Compound, Symmetry, System, Theory, Remark, Result
BAs, F-43m, pure shear stress on the (111) plane in the [1-10] direction, DFT (r2SCAN), -, true stress in shear at 21% strain 20.1 GPa; true stress in shear at 24.5% strain 21.5 GPa; true stress in shear at 28% strain 22.5 GPa; true stress in shear at 31.5% strain 22.7 GPa; true stress in shear at 35% strain 22.3 GPa; true stress in shear at 38.5% strain 20.8 GPa
NbSi2, P6222, "C40 structure, in shear on (11-20) along [0001], other stresses relaxed", RPBE, -, true stress in shear at 20.3% strain 21.0 GPa
TaAl3, I4/mmm, "D022 structure, under a constant hydrostatic tension of 2 GPa, in shear on (001) along [010], other stresses relaxed, stress and strain counted from the hydrostatic state", DFT (PBEsol), past the first instability in r2SCAN, true stress in shear at 21% strain 15.5 GPa; true stress in shear at 24.5% strain 16.3 GPa; true stress in shear at 28% strain 16.7 GPa; true stress in shear at 31.5% strain 16.4 GPa
BN, P6_3/mmc, "layered hexagonal structure, (0001)[1-100] shear, other stresses relaxed", rev-vdW-DF2, -, true stress in shear at 1.4% strain 0.08 GPa; true stress in shear at 3.5% strain 0.18 GPa; true stress in shear at 5.2% strain 0.26 GPa; true stress in shear at 6.1% strain 0.28 GPa; true stress in shear at 7% strain 0.30 GPa; true stress in shear at 8.8% strain 0.32 GPa
AlSb, F-43m, pure shear stress on the (111) plane in the [-1-12] direction, DFT (r2SCAN), -, true stress in shear at 21% strain 6.67 GPa; true stress in shear at 24.5% strain 7.45 GPa; true stress in shear at 28% strain 7.99 GPa; true stress in shear at 31.5% strain 7.74 GPa
AlN, F-43m, "in shear on (111) along [11-2], other stresses relaxed", DFT (PBEsol), -, true stress in shear at 1.4% strain 1.10 GPa; true stress in shear at 3.5% strain 2.59 GPa; true stress in shear at 7% strain 4.63 GPa; true stress in shear at 10.5% strain 6.18 GPa; true stress in shear at 14% strain 7.33 GPa; true stress in shear at 17.5% strain 8.17 GPa
HfO2, Pca2_1, "polar orthorhombic phase (b < c < a), resolved shear on (110) in [001], other stresses zero", RPBE, -, true stress in shear at 1.4% strain 1.02 GPa; true stress in shear at 2.4% strain 1.76 GPa; true stress in shear at 3% strain 2.10 GPa; true stress in shear at 3.5% strain 2.41 GPa; true stress in shear at 4.4% strain 2.59 GPa
RuSi, Pm-3m, "shear plane (110), shear direction [001], constant isotropic confining pressure 8 GPa, all other stresses relaxed, stress and strain zeroed after pressurization", DFT (r2SCAN), -, true stress in shear at 1.4% strain 1.29 GPa; true stress in shear at 3.5% strain 3.45 GPa; true stress in shear at 7% strain 7.45 GPa; true stress in shear at 10.5% strain 11.4 GPa
Fe, Im-3m, pure shear stress on the (123) plane in the [11-1] direction, RPBE, functionals differ widely for this metal, true stress in shear at 1.4% strain 0.93 GPa; true stress in shear at 3.5% strain 2.30 GPa; true stress in shear at 7% strain 4.28 GPa; true stress in shear at 10.5% strain 6.00 GPa; true stress in shear at 14% strain 7.52 GPa; true stress in shear at 17.5% strain 8.46 GPa
TaSi2, P6_222, "C40 crystal, shear plane (11-20), shear direction [0001], cell otherwise free to relax", RPBE, -, true stress in shear at 19.2% strain 20.0 GPa; true stress in shear at 21% strain 19.3 GPa
NaCl, Fm-3m, pure shear stress on the (110) plane in the [1-10] direction, DFT (r2SCAN), past the first instability in r2SCAN, true stress in shear at 20.1% strain 3.04 GPa; true stress in shear at 21% strain 3.06 GPa; true stress in shear at 22.4% strain 3.06 GPa; true stress in shear at 24.5% strain 3.05 GPa; true stress in shear at 28% strain 2.93 GPa